Calculated properties

Task: estimate the r²SCAN+rVV10 result for an O atom (bonded to C and Ir; one of 3 alike) of intact adsorbed Ir(acac)3 on pristine iridium (111) substrate (0.63 nm⁻² coverage).
Answer: O–C bond length 1.28 angstrom, O–Ir bond length 2.00 angstrom and z − z(top heavy atom of the adsorbate-free surface) 4.5 angstrom

Task: estimate the r²SCAN+rVV10 result for an O atom (in C5H7NiO2; bonded to C and Ni; one of 2 alike) of the adsorbed product of the step O-H* + Ni(acac)2 → O-Ni(acac)* + Hacac on hydroxylated α-cristobalite SiO<sub>2</sub>(101) (single silanols, 4.9 OH/nm²) (0.61 nm⁻² coverage) (remark: the product may have lower forms).
Answer: O–C bond length 1.27 angstrom, O–Ni bond length 1.91 angstrom and z − z(top heavy atom of the adsorbate-free surface) 2.5 angstrom